Calculated properties

Within HSE06 on r²SCAN geometries, a Ga atom (neighbours O at 1.81, 1.83 and 1.86 Å; nearest metal Zn at 2.82 Å; 1.77 Å from the defect) with the most spin in its sphere at an O vacancy (charge +1; the missing O was bonded to 2 Ga and 1 Zn; nearest metals Ga at 1.8 Å, Ga at 1.8 Å, Zn at 2.1 Å, Ga at 2.9 Å and Zn at 3.5 Å) in amorphous phase of In-Ga-Zn-O with 1:3:2 cation stoichiometry (remark: a learned potential made the glass; this form is never the stable one in HSE06) is found to have an atomic s spin population ρs in the PAW sphere of 0.050 electrons, a spin-up minus spin-down p occupancy of the atom's PAW sphere of 0.079 electrons and a net spin of d character in the atom's projector augmented-wave sphere of 0.010 electrons.